Simulation summary

At the r2SCAN+rVV10 level, a cubic RuAl(100)/cubic GaN(100) junction (remark: this method failed a lab check: work of separation) shows an ideal work of separation (W$_{sep}$) of 5.16 J m⁻².

According to r2SCAN+rVV10, TiN(001) on a LiCl(110) substrate (remark: this method failed a lab check: a work of adhesion's change between two substrates) has a separation work of 0.58 J m⁻², a work of adhesion (lesser of the work of separation and twice the metal surface energy) of 0.58 J m⁻² and a Young contact angle θ$_{Y}$ of 132 deg.

According to r2SCAN+rVV10, Fe(110) on a B-terminated ZrB$_{2}$(0001) substrate has a separation work of 5.62 J m⁻², a work of adhesion (lesser of the work of separation and twice the metal surface energy) of 5.62 J m⁻², a Young contact angle θ$_{Y}$ of 11 deg and an interface distance d$_{int}$ of 1.70 Å.

At the r2SCAN+rVV10 level, a hexagonal NbB$_{2}$(11$\bar{2}$0)/orthorhombic Ag$_{2}$BaSnS$_{4}$(010) junction (remark: this method failed a lab check: work of separation) shows an ideal work of separation (W$_{sep}$) of 1.65 J m⁻².

According to r2SCAN+rVV10, a tetragonal Sr$_{3}$SiO$_{5}$(101)/cubic InSb(110) junction has an ideal work of separation (W$_{sep}$) of 0.71 J m⁻², a shortest interfacial contact distance of 2.12 Å and an interface dipole of -1.56 eV.

According to r2SCAN+rVV10, Pd(111) on a C-terminated MoC(0001) substrate has a separation work of 4.93 J m⁻², a work of adhesion (lesser of the work of separation and twice the metal surface energy) of 3.78 J m⁻², a Young contact angle θ$_{Y}$ of 0 deg and an interface distance d$_{int}$ of 1.52 Å.

According to r2SCAN+rVV10, Pd(111) on a HfSiO$_{4}$(101) substrate (remark: this method failed a lab check: a work of adhesion's change between two substrates) has a separation work of 1.29 J m⁻², a work of adhesion (lesser of the work of separation and twice the metal surface energy) of 1.29 J m⁻² and a Young contact angle θ$_{Y}$ of 108 deg.

At the r2SCAN+rVV10 level, a cubic Co$_{2}$MnSi(110)/cubic antiperovskite Ca$_{3}$PN(110) junction (remark: this method failed a lab check: work of separation) shows an ideal work of separation (W$_{sep}$) of 1.39 J m⁻².

According to r2SCAN+rVV10, an orthorhombic Sr$_{2}$Sn(100)/monoclinic Ta$_{2}$O$_{5}$(100) junction has an ideal work of separation (W$_{sep}$) of 1.02 J m⁻², a shortest interfacial contact distance of 2.46 Å and an interface dipole of -2.00 eV.

At the r2SCAN+rVV10 level, a CsCl-type SmRh(110)/orthorhombic MoO$_{3}$(100) junction (remark: this method failed a lab check: work of separation) shows an ideal work of separation (W$_{sep}$) of 2.60 J m⁻².

According to r2SCAN+rVV10, Fe(110) on C(0001) (graphite structure) (remark: this method failed its lab check) has a separation work of 0.74 J m⁻², a work of adhesion (lesser of the work of separation and twice the metal surface energy) of 0.74 J m⁻² and a Young contact angle θ$_{Y}$ of 138 deg. Experiment gives Fe on C (graphite) a work of adhesion of 3.34 J/m² (1823 K, liquid metal, not carbon-saturated, wetting angle).

At the r2SCAN+rVV10 level, F-43m CuI(110) on Pa-3 MgTe2(110) shows an ideal work of separation (W$_{sep}$) of 0.49 J m⁻², a shortest interfacial contact distance of 2.46 Å and an interface dipole of 0.32 eV.

According to r2SCAN+rVV10, a cubic FeCo(110)/monoclinic As$_{2}$Te$_{3}$(001) junction (remark: this method failed a lab check: work of separation) has an ideal work of separation (W$_{sep}$) of 2.13 J m⁻².

According to r2SCAN+rVV10, a monoclinic NbTe$_{2}$(20$\bar{1}$)/CsCl-type PrHg(111) junction has an ideal work of separation (W$_{sep}$) of 1.53 J m⁻², a shortest interfacial contact distance of 3.09 Å and a contact potential difference of 2.39 eV.

According to r2SCAN+rVV10, Ca(111) on Ta2Si(101) (CuAl2 structure) has a separation work of 2.08 J m⁻², a work of adhesion (lesser of the work of separation and twice the metal surface energy) of 1.12 J m⁻², a Young contact angle θ$_{Y}$ of 0 deg and an interface distance d$_{int}$ of 2.35 Å.

According to r2SCAN+rVV10, Cd(0001) on a LiTaO$_{3}$(10$\bar{1}$0) substrate (remark: this method failed a lab check: a work of adhesion's change between two substrates) has a separation work of 0.33 J m⁻², a work of adhesion (lesser of the work of separation and twice the metal surface energy) of 0.33 J m⁻² and a Young contact angle θ$_{Y}$ of 106 deg.

At the r2SCAN+rVV10 level, a bcc Cs(110)/orthorhombic ZnGeN$_{2}$(010) junction (remark: this method failed a lab check: work of separation) shows an ideal work of separation (W$_{sep}$) of 0.89 J m⁻².

At the r2SCAN+rVV10 level, a C15 YRh$_{2}$(111)/monoclinic Nb$_{2}$Se(100) junction shows an ideal work of separation (W$_{sep}$) of 2.36 J m⁻², a shortest interfacial contact distance of 2.39 Å and a contact potential difference of -0.64 eV.

At the r2SCAN+rVV10 level, an orthorhombic Mo$_{2}$C(010)/cubic PbTe(111) junction (remark: this method failed a lab check: work of separation) shows an ideal work of separation (W$_{sep}$) of 1.73 J m⁻².

At the r2SCAN+rVV10 level, a cubic YN(100)/tetragonal ZrO$_{2}$(001) junction shows an ideal work of separation (W$_{sep}$) of 1.79 J m⁻², a shortest interfacial contact distance of 2.19 Å and an interface dipole of -1.92 eV.

At the r2SCAN+rVV10 level, a hexagonal LaGa$_{2}$(0001)/fcc Co(111) junction shows an ideal work of separation (W$_{sep}$) of 3.51 J m⁻², a shortest interfacial contact distance of 2.52 Å and a contact potential difference of -0.87 eV.

According to r2SCAN+rVV10, a cubic TbNiSb(110)/half-Heusler YPtSb(110) junction has an ideal work of separation (W$_{sep}$) of 2.97 J m⁻², a shortest interfacial contact distance of 2.71 Å and an interface dipole of -0.28 eV.

According to r2SCAN+rVV10, a hexagonal WN(0001)/trigonal Si$_{3}$N$_{4}$(10$\bar{1}$0) junction (remark: this method failed a lab check: work of separation) has an ideal work of separation (W$_{sep}$) of 3.82 J m⁻².

According to r2SCAN+rVV10, a cubic AlAs(110)/cubic Lu$_{2}$Ti$_{2}$O$_{7}$(110) junction has an ideal work of separation (W$_{sep}$) of 0.72 J m⁻², a shortest interfacial contact distance of 1.74 Å and an interface dipole of 0.14 eV.